Sn2TeSSe2, two-dimensional structure; DFT (LDA); computed band gap 0.00 eV